DFT results

formula; space group; method; bulk modulus [GPa]
Sn2CdAg2Pd5; R-3m, rhombohedral; r²SCAN; 135
AgRbF3; I4/mcm, tetragonal; r²SCAN; 59
ReO2; I4/m, tetragonal; r²SCAN; 206
Bi4Pt3Pr3; I-43d, cubic; r²SCAN; 80